According to r²SCAN-D4//ωB97X-D3(BJ), the gas-phase reaction MoO2(acac)2 + SiH(NH2)3 → MoH(O)(OSi(NH2)3)(acac)2 (second reactant: a molecular model of a hydride on nitride; surface modeled: silicon nitride; acac: acetylacetonate) (remark: not checked against measurements; a species has a lower, rearranged form) has an enthalpy of reaction at 298 K of -35.9 kJ/mol. At the TASK level, a threefold-coordinated Si with two C and one O neighbours near the SiO₂/3C-SiC(001) interface (0.7 Å into the 3C-SiC from interface 1) (remark: one site in one model; one charge is only metastable; the same calculation in HSE06 failed its lab check) shows a transition level above valence band of 3C-SiC (0/-1) of 2.85 eV. According to RPBE, a single Rh adatom at a close-packed step of V(110) (remark: the same calculation in r2SCAN+rVV10 missed its lab check on metal adatoms; the adatom is metastable, as it's lower once it enters or rearranges the surface; the program warned about an electronic state) has an Ead at the lower side of the step edge (isolated-atom reference, negative = stable) of -6.328 eV. According to r²SCAN, O interstitial in amorphous InGaZnO₄ (cooling rate 270 K/ps) (charge -2, as an oxide ion, with O bonded to Zn at 1.97 Å, Zn at 2.04 Å, In at 2.11 Å, In at 2.20 Å) (remark: a learned potential made the glass) has a highest harmonic vibrational frequency of the defect atoms (host fixed) of 579 cm^-1 and a Bader charge on that O atom of -1.30 e. According to RPBE, an undercoordinated Si atom with three O neighbours near the interface in model 3 of SiO₂ on Si(001) (3.6 Å into the amorphous SiO2 from interface 2, total charge 0, reaction: Si• + HF → Si-F + H) (remark: one path at one site in one model; not checked against measurements) has a total-energy change from separated reactants to separated products of -0.68 eV. According to ωB97X-D3(BJ), the gas-phase ligand exchange Rh(acac)(cod) + SiH(CH3)3 → RhH(cod) + Si(CH3)3(OC(CH3)(CHC(CH3)(O))) (acac: acetylacetonate, cod: 1,5-cyclooctadiene) has a r(Rh–O) of the reacting bond in the first reactant of 2.05 angstrom, a Mayer bond order of the reacting Rh-O bond in the first reactant of 0.70, a Hirshfeld charge of Rh in the first reactant of 0.34 e, a length of the reacting Si–H bond in the second reactant of 1.49 angstrom, a Mayer bond order (MBO) of the reactive Si–H bond in the second reactant of 0.94 and a Si Hirshfeld charge (reactant 2) of 0.36 e. According to HSE06, Crᵢ in rhombohedral Bi₂Te₃ (remark: a lower state may be missing; this method missed its lab check on levels) has a classical energy barrier for hole capture by multiphonon emission at charge +1 of 0.18 eV and a peak emission energy Eem for hole capture at charge +1 (if radiative) of 0.34 eV. According to r²SCAN on HSE06 geometries, Os_Hf in m-HfO₂ (charge -1, spin 1/2, about C1 symmetry, nucleus: O with 1 Os at 2.01 Å and 2 Hf at 2.01 to 2.12 Å, 2.01 Å from the atom with the most spin) has a nuclear quadrupole coupling constant of ¹⁷O of -3.34 MHz and a site spin magnetisation (Voronoi-cell integration) of 0.043 electrons. At the r²SCAN ΔSCF on HSE06 geometries level, an O atom (bonded to 1 H at 0.99 Å and 2 Al at 1.78 to 1.79 Å; bonded to the added H; 2.1 Å into the amorphous Al2O3 from the interface) at interstitial H (charge +1; 1.5 Å into the amorphous Al2O3 from the interface) in a stack of Al₂O₃/Si(001) (remark: atoms' shifts narrowly missed their lab check; one small model of the interface) shows an O 1s chemical shift relative to the same atom in the absence of the defect of 3.88 eV. At the PBEsol ΔSCF on r²SCAN+rVV10 geometries level, a C atom (bonded to 3 H and Al; one of 3 alike) of intact adsorbed AlMe3 on amorphous Si3N4 with 4.3 F and 4.3 NH per nm² (coverage 0.86 per nm²) (remark: its lab check passed, but had no case like this; one small patch, and a learned potential made the glass; the surface is metastable, as it has a lower form) shows a C 1s binding energy (referenced to the vacuum level of the adsorbate-free surface, calibrated to one measured line) of 287.58 eV. At the r²SCAN level, In_Zn in MgZn₇Se₈ (F4̄3m) (alloy with ordered site occupancy, 4b crystallographic site with 4 adjacent selenium atoms, 2.47 Å away on average) (remark: this charge state isn't settled) shows a nearest-neighbour In–Se distance, charge state 0 of 2.73 angstrom and an off-center displacement of In (charge state 0) of 0.07 angstrom. At the HISS level, Re on Ga's site in β-Ga2O3 (C2/m) (on the Ga site with 6 O neighbours at a mean 2.00 Å, net spin 2 μB at charge +2 and 3 μB at charge +1) (remark: the carrier changes its orbital on the way; the host also self-traps holes; from an extrapolated curve; such barriers missed their lab check, and real ones can be far lower) shows a classical hole capture barrier at charge +1 from the configuration coordinate diagram of 0.28 eV. According to GGA-PBEsol, the band of the antisymmetric W-Cl stretch of Cl bonded to Mo and W (one mode per cell) at the reacting site after the step WCl5 → WCl4* + Cl* on uncovered (110) face of molybdenum (slab model with a cell area of 1.1 nm²) (remark: the product may have lower forms) has a d_avg of the bonds involved in the stretching mode of 2.378 angstrom. According to RPBE//r²SCAN+rVV10, the reaction (O)2Zr(NMe2)2* + H2O → (O)2Zr(NMe2)(OH)* + HNMe2 (co-reactant's ligand exchange; following O-H* + Zr(NMe2)4 → O-Zr(NMe2)3* + HNMe2 and then O-H* + O-Zr(NMe2)3* → (O)2Zr(NMe2)2* + HNMe2; the grafted Zr is bonded to four O of the surface) on hydroxylated monoclinic-phase ZrO₂ (1̄11), bridging OH site density 4.5 per nm² (1.33 nm² simulation cell) (remark: r2SCAN+rVV10 missed its lab check on barriers; a higher saddle may lie on the way; the saddle covers only a later part of the step; the saddle covers only part of the step) has a reverse reaction barrier measured from an intermediate of 0.29 eV. According to ωB97M-V/SMD//B3LYP-D4, the aqueous cleavage of the Si-O bond of Si(OSiH3)(OH)2-OSiH3 (a cluster model of SiO2) by H3PO4 (2 further explicit waters, etchant at 1 mol/L, associative path) (remark: this method missed its lab check) has an Eel(product complex) − Eel(separated reactants) of -33.9 kJ/mol. At the r²SCAN level, an O atom (neighbours Ga at 1.82 Å (which has 4 O), Ga at 1.89 Å (5 O), Zn at 1.97 Å (5 O)) in amorphous indium gallium zinc oxide with an atomic ratio of In:Ga:Zn = 1:3:2 (no defects, quench #6) (remark: not checked against measurements; a learned potential made the glass) shows an initial-state O 1s core-level binding energy shift relative to the O average in the defect-free film of -0.05 eV.